Q: What does GAM give for W substituting for vanadium in a sheet of VPtSe₄ (1 out of 6) (remark: doubtful: it includes the strain energy of another functional's geometry)?
A: The substitution energy E_sub is 1.68 eV.

Task: estimate the r2SCAN+SOC result for the (110) face of Ti₄TaAl₅ [P2/m] (7.7 Å thick film).
Answer: vacuum work function 3.85 eV

Task: estimate the rVV10 result for W2Sn2Te5S3 [P1].
Answer: volume 27.9 Å³ per atom

Q: What does HSE06+D3(BJ) give for a 2D sheet of ordered BiOBr₀.₅I₀.₅ [P4mm] (1-layer) (remark: doubtful)?
A: The electron affinity (EA) is 4.71 eV.

Task: estimate the r²SCAN result for NbPd2 [Immm].
Answer: density of states within about 0.4 eV of the Fermi energy 0.609 states/eV per atom

Task: estimate the r²SCAN result for La₂Ni [C2/m] (remark: doubtful: it relaxed to a cell whose proportions differ from the given one's by over 8%).
Answer: bulk elastic modulus 30 GPa

Task: estimate the SOGGA result for Ca2MnI6 [P-31m] (remark: doubtful: it includes the strain energy of another functional's geometry).
Answer: formation energy -1.37 eV per atom

Task: estimate the HSE result for Pt substituting for Rh (12-fold site) in YRh₃P [I4mm] (1 out of 15).
Answer: density of states within about 0.4 eV of the Fermi energy 0.345 states/eV per atom

Q: What does r2SCAN+SOC give for S substituting for P in CaRhP [P213] (1 in 8)?
A: The density of states within about 0.4 eV of the Fermi energy is 0.297 states/eV per atom.

Task: estimate the AM05 result for Ga substituting for Co (12-fold site) in Co₂Al₅ [P6₃/mmc] (1 out of 8).
Answer: density of states within about 0.4 eV of the Fermi energy 0.358 states/eV per atom

Task: estimate the GGA-PBEsol result for neutral H in an interstitial position in ordered In₀.₂Al₀.₈P₀.₂As₀.₈ [Imm2] (50-atom supercell, referenced to the pure elements) (remark: doubtful).
Answer: formation enthalpy 1.60 eV

Q: What does MACE-MPA-0+D3(BJ) (machine-learned potential) give for AgBGeO₄ [I4̄]?
A: The bulk elastic modulus is 115 GPa.

Q: What does r²SCAN give for a neutral vacancy on the Si sublattice in inverse Heusler Fe₂CoSi [F4̄3m] (32-atom host supercell)?
A: The density of states within about 0.4 eV of the Fermi energy is 0.548 states/eV per atom, the spin polarization near the Fermi level is -18.15 %, the total spin magnetic moment of the cell is 45.41 Bohr magnetons and the maximum local spin moment is 2.892 Bohr magnetons.

Q: What does GGA-PBEsol give for vanadium substituting for Nb in TaNb₂MoCo₈ [P4̄m2] (1 out of 4)?
A: The density of states within about 0.4 eV of the Fermi energy is 1.539 states/eV per atom, the spin polarization near the Fermi level is -5.13 % and the maximum local spin moment is 0.274 Bohr magnetons.

Task: estimate the r²SCAN result for the (101) face of Hf₂Rh₂In [P4/mbm] (10.3 Å thick film).
Answer: mean nearest-neighbour distance 2.646 Å, film thickness t from the outermost nuclear positions 9.425 Å and minimum interatomic distance 2.487 Å

Q: What does PET-OMAD-S (machine-learned potential) give for the (001) face of CaZn₃Ge₂ [C2/m] (13.5 Å thick film)?
A: The surface formation energy is 0.56 J m⁻².